Simulation summary

[r²SCAN] Y4PtZn3 [Im-3m]: density = 7.04 g/cm^3, energy relative to the most stable decomposition products = 17 meV/atom, atomisation energy per atom = 3.95 eV atom⁻¹, total DOS at the Fermi energy = 0.75 per eV per atom